First-principles data

GaEt3 adsorbed on bare α-quartz SiO2(0001), closed by siloxane bridges, intact molecule, surface coverage 0.70 nm^-2 by r2SCAN+rVV10 -> surface preparation energy (distortion to the adsorption geometry) 0.01 eV, ΔE_def of the adsorbate 0.02 eV, ΔE_int of the deformed adsorbate and slab -0.67 eV, nonlocal dispersion component of E_ads -0.44 eV
C2H6 adsorbed on CH3-terminated Si(111), with one CH3 on each top Si atom, intact molecule, surface coverage 0.87 nm^-2 by r2SCAN+rVV10 -> surface preparation energy (distortion to the adsorption geometry) 0.00 eV, ΔE_def of the adsorbate 0.00 eV, ΔE_int of the deformed adsorbate and slab -0.16 eV, nonlocal dispersion component of E_ads -0.11 eV
HNMe2 adsorbed on bare monoclinic HfO2(-111), coverage 0.76 per nm², intact by r2SCAN+rVV10 -> surface preparation energy (distortion to the adsorption geometry) 0.21 eV, ΔE_def of the adsorbate 0.03 eV, ΔE_int of the deformed adsorbate and slab -1.92 eV, nonlocal dispersion component of E_ads -0.32 eV
NH3 adsorbed on chlorinated α-Al2O3(0001), with 5.1 terminal Cl and 5.1 bridging OH per nm², coverage 0.73 per nm², intact by r2SCAN+rVV10 (remark: at best metastable, as a reacted form is lower in r2SCAN+rVV10) -> surface preparation energy (distortion to the adsorption geometry) 1.12 eV, ΔE_def of the adsorbate 0.00 eV, ΔE_int of the deformed adsorbate and slab -2.15 eV, nonlocal dispersion component of E_ads -0.20 eV, ΔE_ZPE on adsorption 0.14 eV, highest-frequency harmonic mode of the adsorbate 3509 1/cm